{"compound": "amorphous SiO2 with 4.1 OH per nm²", "system": "band of the Si-O stretch of OH bonded to Si (the higher in wavenumber of 2 such; 2 modes per cell) at the reacting site after the step O-H* + SiMe3(NMe2) → O-SiMe2(NMe2)* + CH4, 1.5 nm² cell", "method": "rev-vdW-DF2", "remark": "one small patch, and a learned potential made the glass; the product may have lower forms", "average length of the stretching bonds [Å]": 1.618}
{"compound": "Y,P-codoped polar orthorhombic HfO2 (Pca2₁) with 6.25% Y and 6.25% P on the cation sites", "system": "stress-free, one quasi-random Hf28Y2P2O64 cell, single domain, axis 1 the long one and 3 along the polarization as counted from fluorite", "method": "r²SCAN+rVV10", "remark": "not checked against measurements", "piezoelectric stress constant e33 [C/m2]": -1.86, "piezoelectric stress constant e31 [C/m2]": -1.00, "piezoelectric stress constant e32 [C/m2]": -1.93, "piezoelectric stress constant e15 [C/m2]": -0.03, "piezoelectric stress constant e24 [C/m2]": 0.28}
{"compound": "anatase titanium dioxide", "system": "cobalt atom occupying a titanium lattice site, charge -2, spin 3/2, about C2 symmetry, nucleus: O with 2 Ti at 1.86 to 1.87 Å and 1 Co at 2.13 Å, 2.13 Å from the atom with the most spin, mean of 2 alike", "method": "PBEsol on HSE06 geometries", "remark": "another electronic state than HSE06's", "¹⁷O A_iso [MHz]": -11.7, "¹⁷O anisotropic hfi parameter (A∥ − a)/2 [MHz]": -3.32, "¹⁷O quadrupole coupling constant [MHz]": 1.16, "local spin population from Voronoi analysis [electrons]": 0.077}
{"compound": "amorphous indium-gallium oxide (1:2 In:Ga)", "system": "In atom (bonded to 5 O at 2.09 to 2.22 Å), defect-free, quenched sample 8", "method": "LAK on r²SCAN geometries", "remark": "such values missed their lab check, which had only other elements; a learned potential made the glass", "¹¹⁵In NQCC (C_Q) [MHz]": -188}
{"compound": "N DB with two Si back bonds near the Si3N4/(001) Si interface", "system": "3.0 Å into the amorphous Si3N4 from interface 1, total charge 0, reaction: N-H + H′2 → N-H′ + HH′", "method": "RPBE", "remark": "one path at one site in one model; the products have a lower arrangement; not checked against measurements", "barrier height for the reverse reaction [eV]": 1.57, "reaction energy ΔEr (EFS − EIS) [eV]": 0.44}
{"compound": "HfN", "space_group": "Fm-3m", "method": "RPBE on rescaled r²SCAN geometries", "remark": "not checked against measurements", "bulk ballistic G/A along [111] (T = 300 K) [×10¹⁵ S/m²]": 1.16}
{"compound": "V atom occupying an Ni site in amorphous Ni50Zr50", "system": "mean over sites", "method": "PBEsol on r²SCAN geometries", "remark": "not checked against measurements; a learned potential made the glass; only 1 site gave a value; sites were chosen for an easy hop of the host's atom", "attractive interaction energy with a neighbouring Ni vacancy (negative if repulsive) [eV]": -0.28, "Em (hop into adjacent Ni vacancy) [eV]": 0.41}
{"compound": "clean monoclinic ZrO2(-111) slab", "system": "F atom (bonded to W; F-W 1.83 Å; one of 2 alike) of intact adsorbed WF6, coverage 0.75 per nm²", "method": "r²SCAN on r²SCAN+rVV10 geometries", "remark": "at best metastable, as a reacted form is lower; less sure, as electrons probably drifted into a level that the hole pulls down", "Bader charge on core-ionised F, counting the hole's positive charge [e]": 0.06, "extra electrons in the adsorbate's Bader volumes with the core hole relative to the ground state (overestimate of charge transfer)": 0.28}